Calculated properties

crystal  space group  functional  result
Zn2SnSiN4  Pmn2_1, No. 31  r2SCAN  mean Bader charge (Zn) 1.12 e; mean Bader charge (Sn) 2.06 e; mean Bader charge (Si) 3.15 e; mean Bader charge (N) -1.86 e
Ti-Ir-Zn-Ga compound TiIrZnGa  F-43m, No. 216  r2SCAN  mean Bader charge (Ti) 1.40 e; mean Bader charge (Ir) -1.83 e; mean Bader charge (Zn) 0.13 e; mean Bader charge (Ga) 0.29 e
Ag2GeSbSe4  Pmn21  r²SCAN+rVV10  mean Bader charge (Ag) 0.40 e; mean Bader charge (Ge) 0.72 e; mean Bader charge (Sb) 0.95 e; mean Bader charge (Se) -0.62 e
aluminum oxide  Pm, No. 6  r2SCAN  mean Bader charge (Al) 2.58 e; mean Bader charge (O) -1.72 e
Pd6CuSb2 (palladium copper antimonide)  C2/m, No. 12  r2SCAN  mean Bader charge (Pd) -0.24 e; mean Bader charge (Cu) 0.26 e; mean Bader charge (Sb) 0.59 e
BiPt4Te8 (bismuth platinum telluride)  R-3m, No. 166  r²SCAN+rVV10  mean Bader charge (Bi) 0.44 e; mean Bader charge (Pt) -0.41 e; mean Bader charge (Te) 0.15 e
PdPTe  Pbcn, No. 60  r²SCAN+rVV10  mean Bader charge (Pd) -0.07 e; mean Bader charge (P) -0.03 e; mean Bader charge (Te) 0.10 e
Hf5Ti5Si6  Amm2  r2SCAN  mean Bader charge (Hf) 1.15 e; mean Bader charge (Ti) 1.14 e; mean Bader charge (Si) -1.91 e
Ta-Pt-Cu compound TaPt6Cu5  Cmmm, No. 65  r2SCAN  mean Bader charge (Ta) 1.85 e; mean Bader charge (Pt) -0.59 e; mean Bader charge (Cu) 0.34 e
LaCr4C4 (lanthanum chromium carbide)  I4/m, No. 87  r2SCAN  mean Bader charge (La) 1.60 e; mean Bader charge (Cr) 1.18 e; mean Bader charge (C) -1.58 e
Cs5SiP3  Pnma, No. 62  r²SCAN+rVV10  mean Bader charge (Cs) 0.70 e; mean Bader charge (Si) 1.71 e; mean Bader charge (P) -1.74 e
La2YZnS5  Cmc21  r2SCAN  mean Bader charge (La) 1.83 e; mean Bader charge (Y) 1.93 e; mean Bader charge (Zn) 0.88 e; mean Bader charge (S) -1.29 e
Zr2TiNi2Pd2As4  Pm, No. 6  r2SCAN  mean Bader charge (Zr) 1.66 e; mean Bader charge (Ti) 1.43 e; mean Bader charge (Ni) -0.16 e; mean Bader charge (Pd) -0.45 e; mean Bader charge (As) -0.88 e
Ag5Br4Cl2  C2/m  r²SCAN+rVV10  mean Bader charge (Ag) 0.58 e; mean Bader charge (Br) -0.42 e; mean Bader charge (Cl) -0.60 e
Na-Eu-Sn compound Na8EuSn6  P2_1/m, No. 11  r2SCAN  mean Bader charge (Na) 0.78 e; mean Bader charge (Eu) 1.24 e; mean Bader charge (Sn) -1.24 e
Eu-Ir-Ga compound Eu2Ir3Ga9  Cmcm, No. 63  r2SCAN  mean Bader charge (Eu) 1.28 e; mean Bader charge (Ir) -1.44 e; mean Bader charge (Ga) 0.19 e
Co2Sb3 (cobalt antimonide)  R-3c, No. 167  r2SCAN  mean Bader charge (Co) -0.23 e; mean Bader charge (Sb) 0.15 e
Rh-Ir-Al compound Rh2IrAl3  P4/mmm, No. 123  r2SCAN  mean Bader charge (Rh) -2.05 e; mean Bader charge (Ir) -2.40 e; mean Bader charge (Al) 2.17 e
La3IrSb  Pnma  r²SCAN+rVV10  mean Bader charge (La) 1.27 e; mean Bader charge (Ir) -2.11 e; mean Bader charge (Sb) -1.71 e
L10 PdZn  P4/mmm  r2SCAN  mean Bader charge (Pd) -0.47 e; mean Bader charge (Zn) 0.47 e
SrMo2O5(SeO3)2  P-1, No. 2  r²SCAN+rVV10  mean Bader charge (Sr) 1.71 e; mean Bader charge (Mo) 2.80 e; mean Bader charge (Se) 2.12 e; mean Bader charge (O) -1.05 e
Cm3Re2O10  C2/m, No. 12  r2SCAN  mean Bader charge (Cm) 2.21 e; mean Bader charge (Re) 2.58 e; mean Bader charge (O) -1.18 e
Ta-Ag-Al compound TaAgAl  P2_1/m, No. 11  r2SCAN  mean Bader charge (Ta) 0.07 e; mean Bader charge (Ag) -0.58 e; mean Bader charge (Al) 0.52 e
La4SbAs2S  Imma, No. 74  r²SCAN+rVV10  mean Bader charge (La) 1.64 e; mean Bader charge (Sb) -1.61 e; mean Bader charge (As) -1.74 e; mean Bader charge (S) -1.46 e